- C40 NbSi2 (P6222): phonons alone in r2SCAN, at 300 K r2SCAN electron mean free path at room temperature 8.0 nm